Computed values

With SevenNet-0 (machine-learned potential), we obtain for YLuSi2O7 (C2, monoclinic) a shear modulus (VRH average) of 59.72 GPa, a VRH Young's modulus of 157.1 GPa, a ν (Hill average) of 0.315, an isotropic aggregate VP of 6.655 km s⁻¹, a transverse sound velocity vt of the polycrystalline aggregate of 3.457 km s⁻¹ and an elastic-constant Debye temperature TD of 489.2 K.

With DFT-r2SCAN, we obtain for SrGeMoO6 (P312, trigonal) (remark: doubtful: it includes the strain energy of another functional's geometry) a formation enthalpy of -2.4 eV per atom.